Simulation summary

| Compound | Symmetry | Method | Result |
|---|---|---|---|
| omega-phase Zr | - | r2SCAN meta-GGA | ω_p 3.90 eV; √⟨v_F²⟩ 3.99 ×10⁵ m/s; electrical resistivity times electron MFP 13.7 ×10⁻¹⁶ Ω m²; smallest principal plasma frequency 3.89 eV; maximum plasma frequency 3.93 eV; ρ_0λ along the best axis 13.4 ×10⁻¹⁶ Ω m² |
| AgAuZn | Imm2, orthorhombic | r2SCAN meta-GGA | ω_p 8.67 eV; √⟨v_F²⟩ 13.6 ×10⁵ m/s; electrical resistivity times electron MFP 9.09 ×10⁻¹⁶ Ω m²; smallest principal plasma frequency 8.20 eV; maximum plasma frequency 8.95 eV; ρ_0λ along the best axis 8.47 ×10⁻¹⁶ Ω m² |
| Nb3P2 | Pnma, orthorhombic | r2SCAN meta-GGA | ω_p 3.02 eV; √⟨v_F²⟩ 3.27 ×10⁵ m/s; electrical resistivity times electron MFP 19.2 ×10⁻¹⁶ Ω m²; smallest principal plasma frequency 2.98 eV; maximum plasma frequency 3.10 eV; ρ_0λ along the best axis 18.1 ×10⁻¹⁶ Ω m² |
| Mg3Ga4Al7 | C2/m, monoclinic | r2SCAN meta-GGA | ω_p 5.16 eV; √⟨v_F²⟩ 7.86 ×10⁵ m/s; electrical resistivity times electron MFP 15.6 ×10⁻¹⁶ Ω m²; smallest principal plasma frequency 3.92 eV; maximum plasma frequency 6.48 eV; ρ_0λ along the best axis 10.7 ×10⁻¹⁶ Ω m² |
| Zr6Cu5Al | Immm | r2SCAN meta-GGA | ω_p 2.46 eV; √⟨v_F²⟩ 2.39 ×10⁵ m/s; electrical resistivity times electron MFP 21.6 ×10⁻¹⁶ Ω m²; smallest principal plasma frequency 2.26 eV; maximum plasma frequency 2.71 eV; ρ_0λ along the best axis 18.1 ×10⁻¹⁶ Ω m² |
| PdAg2Ga8 | C2/m | r2SCAN meta-GGA | ω_p 5.86 eV; √⟨v_F²⟩ 8.52 ×10⁵ m/s; electrical resistivity times electron MFP 13.0 ×10⁻¹⁶ Ω m²; smallest principal plasma frequency 4.93 eV; maximum plasma frequency 6.59 eV; ρ_0λ along the best axis 10.6 ×10⁻¹⁶ Ω m² |
| SrPtSnGe2 | I4mm, tetragonal | r2SCAN meta-GGA | ω_p 5.09 eV; √⟨v_F²⟩ 8.18 ×10⁵ m/s; electrical resistivity times electron MFP 16.4 ×10⁻¹⁶ Ω m²; smallest principal plasma frequency 4.26 eV; maximum plasma frequency 5.46 eV; ρ_0λ along the best axis 14.7 ×10⁻¹⁶ Ω m² |
| Fe4Ni7Cu | P-1, triclinic | r2SCAN meta-GGA | ω_p 5.90 eV; √⟨v_F²⟩ 4.55 ×10⁵ m/s; electrical resistivity times electron MFP 10.1 ×10⁻¹⁶ Ω m²; smallest principal plasma frequency 5.79 eV; maximum plasma frequency 5.97 eV; ρ_0λ along the best axis 9.11 ×10⁻¹⁶ Ω m² |
| Nb4CN | C2/m | r2SCAN meta-GGA | ω_p 4.86 eV; √⟨v_F²⟩ 5.29 ×10⁵ m/s; electrical resistivity times electron MFP 12.0 ×10⁻¹⁶ Ω m²; smallest principal plasma frequency 4.67 eV; maximum plasma frequency 5.15 eV; ρ_0λ along the best axis 10.8 ×10⁻¹⁶ Ω m² |
| Sr5Ca | Amm2, orthorhombic | r2SCAN meta-GGA | ω_p 1.25 eV; √⟨v_F²⟩ 2.87 ×10⁵ m/s; electrical resistivity times electron MFP 106 ×10⁻¹⁶ Ω m²; smallest principal plasma frequency 0.91 eV; maximum plasma frequency 1.66 eV; ρ_0λ along the best axis 63.8 ×10⁻¹⁶ Ω m² |
| Ti2MoC3 | Pnma, orthorhombic | r2SCAN meta-GGA | ω_p 3.83 eV; √⟨v_F²⟩ 4.53 ×10⁵ m/s; electrical resistivity times electron MFP 16.0 ×10⁻¹⁶ Ω m²; smallest principal plasma frequency 2.15 eV; maximum plasma frequency 5.26 eV; ρ_0λ along the best axis 8.84 ×10⁻¹⁶ Ω m² |
| Co3Ni2 | R-3m, rhombohedral | r2SCAN meta-GGA | ω_p 7.08 eV; √⟨v_F²⟩ 5.10 ×10⁵ m/s; electrical resistivity times electron MFP 6.28 ×10⁻¹⁶ Ω m²; smallest principal plasma frequency 6.20 eV; maximum plasma frequency 7.49 eV; ρ_0λ along the best axis 5.21 ×10⁻¹⁶ Ω m² |
| NiInGa4 | P21/m | r2SCAN meta-GGA | ω_p 6.37 eV; √⟨v_F²⟩ 9.31 ×10⁵ m/s; electrical resistivity times electron MFP 12.0 ×10⁻¹⁶ Ω m²; smallest principal plasma frequency 5.31 eV; maximum plasma frequency 7.99 eV; ρ_0λ along the best axis 8.08 ×10⁻¹⁶ Ω m² |
| Mn2RhN | R3m, rhombohedral | r2SCAN meta-GGA | ω_p 3.77 eV; √⟨v_F²⟩ 3.60 ×10⁵ m/s; electrical resistivity times electron MFP 13.2 ×10⁻¹⁶ Ω m²; smallest principal plasma frequency 3.72 eV; maximum plasma frequency 3.80 eV; ρ_0λ along the best axis 12.5 ×10⁻¹⁶ Ω m² |
| Nb6SbTe | Pm-3 | r2SCAN meta-GGA | ω_p 3.48 eV; √⟨v_F²⟩ 4.52 ×10⁵ m/s; electrical resistivity times electron MFP 18.9 ×10⁻¹⁶ Ω m² |
| MgPtSn | Pnma, orthorhombic | r2SCAN meta-GGA | ω_p 4.46 eV; √⟨v_F²⟩ 7.69 ×10⁵ m/s; electrical resistivity times electron MFP 20.3 ×10⁻¹⁶ Ω m²; smallest principal plasma frequency 3.71 eV; maximum plasma frequency 5.17 eV; ρ_0λ along the best axis 15.1 ×10⁻¹⁶ Ω m² |